compound  space group  case  method  work function [eV]
Ni  -  thin film exposing the (001) face, thickness ~9 Å, Ru replacing the outermost Ni atoms  DFT-PBE  5.04
PdTeSe (11-20) surface  P3m1, no. 156  9.8 Å thick film  DFT (LDA)  4.92